Computed values

cubic Y2O3 (space group Ia-3), F_O, net spin 0 μB at charge +1 and 1 μB at charge 0 by HISS (remark: such values missed their lab check) -> vertical photoionization energy (electron release from charge 0) 2.11 eV
4H-SiC (space group P63mc), Ge on Si's site next to S on C's site, on the hexagonal site of C and the hexagonal site of Si, net spin 1 μB at charge +1 and 0 μB at charge 0 by HISS (remark: the pair isn't bound at some charges; such values missed their lab check) -> vertical photoionization energy (electron release from charge 0) 1.18 eV, vertical emission energy if radiative (hole capture at charge 0) 2.50 eV, vertical photoionization energy (hole release from charge +1) 3.64 eV